First-principles data

When a surface O atom (bonded to Si; accepting an H bond from N, accepting an H bond from O; 0.1 Å below the adsorbate-free surface's top heavy atom) beside reacted NEt3 (turned into C6H16N (with H from the slab, with no bond to the surface)) on SiO2 (amorphous, 4.1 surface OH per nm²) (coverage 0.69 per nm²) is calculated with HSE06 ΔSCF on r²SCAN+rVV10 geometries (remark: its lab check passed, but had no case like this; one small patch, and a learned potential made the glass; the surface is metastable, as it has a lower form; other products may be lower), the binding energy Eb of the oxygen 1s level with respect to the vacuum level of the surface without adsorbates (calibrated to one measured line) is 535.82 eV and the O 1s core-level shift with respect to the substrate line is -2.35 eV.